{"compound": "TaTi(010) surface", "space_group": "Cmmm", "system": "13.9 Å slab", "method": "vdW-DF-cx", "calculated VBM–CBM gap [eV]": 0.00}
{"compound": "SnO2", "space_group": "I-42d", "system": "(110) surface, 6.2 Å film", "lab value": "bulk SnO2 (P42/mnm): band gap 3.5 eV (approximate)", "method": "HSE06@PBE", "calculated VBM–CBM gap [eV]": 3.16}
{"compound": "zinc blende CdSe(110) surface", "system": "4.4 Å slab", "lab value": "bulk CdSe (zincblende, F-43m): band gap 1.7 eV (300 K)", "method": "HSE06@PBE", "calculated VBM–CBM gap [eV]": 2.68}
{"compound": "AuMg₃(0001) surface", "space_group": "P6₃/mmc", "system": "17.0 Å slab", "method": "PBE+D3(BJ)", "calculated VBM–CBM gap [eV]": 0.00}
{"compound": "sinoite (N₂OSi₂)", "system": "(010) face, 5.5 Å slab", "method": "HSE06 hybrid DFT", "calculated VBM–CBM gap [eV]": 4.05}
{"compound": "β-tin Si(110) surface", "space_group": "I4₁/amd", "system": "8.5 Å slab", "lab value": "bulk Si (adamantine, Fd-3m): band gap 1.12 eV (300 K)", "method": "SCC-DFTB (tight binding)", "calculated VBM–CBM gap [eV]": 0.00}
{"compound": "Al₂GaLu₄O₁₂Sc", "space_group": "R3", "method": "HSE06 hybrid DFT", "calculated VBM–CBM gap [eV]": 5.66}
{"compound": "AlIn₃", "space_group": "I4/mmm", "method": "r2SCAN meta-GGA", "calculated VBM–CBM gap [eV]": 0.00}